Simulation summary

crystal, space group, case, theory, remark, result
otherwise hydrogen-terminated Si(110) surface, -, "band of the antisymmetric deformation of SiH3 bonded to Si (2 modes per cell) at the reacting site after the step Si2H6(g) → Si2H5* + H* (at two bonded surface atoms (bare Ge and bare Ge)), 1.3 nm² per periodic cell", r2SCAN+rVV10, the product may have lower forms, harmonic wavenumber of the lowest mode in the band 939 cm⁻¹; upper end of the band's harmonic frequency range 950 cm⁻¹; harmonic infrared absorption frequency for surface-normal polarisation 939 cm⁻¹; ω_harm (E ∥ surface) 947 cm⁻¹
the aqueous cleavage of the Sc-N bond of Sc(OH)2(H2O)-NHSc(OH)2(H2O) (a cluster model of ScN) by H2O2 (keeping its O-O bond), -, "3 further explicit waters, etchant at 1 mol/L, a path on which the metal first binds the new group", PBE0-D3(BJ)/SMD//B3LYP-D4, "this method missed its lab check; the change with temperature is unreliable; the metal has fewer neighbors than in many solids, so may react far more easily than its film; the metal may hold too few waters; ωB97M-V's barriers on metals are below measured ones; forms with a further bridge, which can be much lower, were left out", per-bond log10 TST rate (rate in s⁻¹) for 1 M etchant at T = 80 °C 4.2
gaseous AlMe(SH)⁻, -, "singlet, anion of: methyl(sulfanyl)aluminium", ωB97X-D3(BJ), -, zero-point energy 1.188 eV; lowest harmonic wavenumber ν̃_min 71 cm⁻¹; highest harmonic vibrational frequency 3080 cm⁻¹
the aqueous cleavage of the Ge-Si bond of GeH(GeH3)2-SiH3 (a cluster model of SiGe) by HF, -, "3 further explicit waters, etchant at 1 mol/L, direct path with no adduct", LC-ωPBE-D3(BJ)/SMD//B3LYP-D4, this method missed its lab check; the change with temperature is unreliable; ωB97M-V's barriers for Ge and SiGe are far above those from measured etch rates, per-bond log10 TST rate (rate in s⁻¹) for 1 M etchant at T = 80 °C -18.2
AlF/Rh(111), -, slab cell with a surface area of 1.01 nm², r2SCAN+rVV10//rev-vdW-DF2, not checked against measurements; the slab's lower magnetic state isn't used, average adsorption energy per adsorbate at a coverage of 15.9 nm⁻² (negative if bound) -3.55 eV
BiPtSe, "P2₁3, no. 198", relaxed using the r2SCAN functional, LAK + Boltzmann transport with a constant mean free path, not checked against measurements, "orbital contribution to the transverse MR ratio (3-axis avg., B·λ = 100 T·nm) 1.4 %; orbital contribution to the transverse MR ratio (3-axis avg., B·λ = 1000 T·nm) 50 %; longitudinal orbital magnetoresistance Δρ/ρ at Bℓ = 100 T nm, averaged over three axes 0.75 %; longitudinal orbital magnetoresistance Δρ/ρ at Bℓ = 1000 T nm, averaged over three axes 26 %"
"Zn and Si co-doped wurtzite AlN (16.7% and 16.7% of cation sites, respectively)", -, "(0001) film, -3% biaxial strain, one Al₃₂Zn₈Si₈N₄₈ SQS", r2SCAN+rVV10, not checked against measurements, a lattice parameter 3.005 Å; c-axis length 5.078 Å
BPSG with an atomic ratio B:P:Si = 3:2:14 (modeled as Si₂₈B₆P₄O₇₅), -, "one N2 molecule, lowest-energy site in one cell, centered 3.13 Å from the nearest atom of the pristine glass, shortest contact N–O 2.96 Å", r2SCAN+rVV10, not checked against measurements; the glass is a bond-switching model, E(host + dissolved gas) − E(host) − E(free gas) -0.29 eV; zero-point vibrational energy (ZPVE) correction to the solution energy 0.03 eV